{"compound": "lanthanum ruthenium aluminum silicide (La3RuAl3Si2)", "space_group": "No. 189", "method": "r2SCAN meta-GGA", "formation energy [eV/atom]": -0.68}